- matlockite-type yttrium oxide chloride, (100) facet, thickness t = 7.8 Å: PBEsol ionization potential 5.95 eV
- Al4C2Si, thin (11-20)-oriented layer, thickness: approx. 7 Å, indexing: ordered cell, substitution: Ge for outermost Si: r2SCAN ionization potential 4.26 eV
- PbSSeSn in #160, (11-20) facet, thickness t = 4.2 Å: PBEsol ionization potential 4.72 eV
- CuScSe2 in #122, (110) facet, thickness t = 4.0 Å: PBEsol ionization potential 5.50 eV
- Si2CGe in I-42d, (110) surface, 3.5 Å film: r2SCAN ionization potential 5.14 eV
- ZnO in F-43m, (110) surface, 4.8 Å film: HSE06@PBE ionization potential 7.37 eV [experiment: ZnO (P63mc): ionisation energy 7.47 eV]
- common salt, (001) facet, thickness t = 14.0 Å: PBE ionization potential 6.71 eV [experiment: NaCl (Fm-3m): ionisation energy 9 eV]
- In2PSb in R3m, (11-20) surface, 4.4 Å film: PBE ionization potential 5.06 eV